α-LaS2 (P21/c) by r2SCAN + SOC (remark: The undoped crystal's own electrons and holes change the coefficient by 10 μV/K or more up to 10¹⁸ per cm³ at 900 K, and the second set's often at heavier doping and lower temperature too. Those values hang on the gap, and on giving electrons and holes the same relaxation time. r2SCAN usually makes a gap too narrow. HSE06 gives these bands a gap of 1.33 eV) -> intrinsic thermopower at 600 K with a scattering rate proportional to the density of states -695 uV/K, intrinsic thermopower at 900 K with a scattering rate proportional to the density of states -467 uV/K
ordered Hg0.25Cd0.75Te (P-4m2, no. 115) by r2SCAN + SOC (remark: The undoped crystal's own electrons and holes change the coefficient by 10 μV/K or more up to 10¹⁸ per cm³ at 600 K and up to 10¹⁹ at 900 K, and the second set's often at heavier doping and lower temperature too. Those values, of which some even have their sign reversed, hang on the gap, and on giving electrons and holes the same relaxation time. r2SCAN usually makes a gap too narrow. HSE06 gives these bands a gap of 0.84 eV) -> intrinsic thermopower at room temperature with a scattering rate proportional to the density of states -798 uV/K, intrinsic thermopower at 600 K with a scattering rate proportional to the density of states -388 uV/K, intrinsic thermopower at 900 K with a scattering rate proportional to the density of states -253 uV/K
Li-La-Bi compound Li3LaBi2 (P-3m1, no. 164) by HSE06 + SOC -> intrinsic thermopower at room temperature with a scattering rate proportional to the density of states 29 uV/K, intrinsic thermopower at 600 K with a scattering rate proportional to the density of states 48 uV/K, intrinsic thermopower at 900 K with a scattering rate proportional to the density of states 54 uV/K
zirconium palladium indium antimonide Zr2Pd2InSb (I-42d, no. 122) by HSE06 + SOC -> intrinsic thermopower at room temperature with a scattering rate proportional to the density of states -628 uV/K, intrinsic thermopower at 600 K with a scattering rate proportional to the density of states -396 uV/K, intrinsic thermopower at 900 K with a scattering rate proportional to the density of states -314 uV/K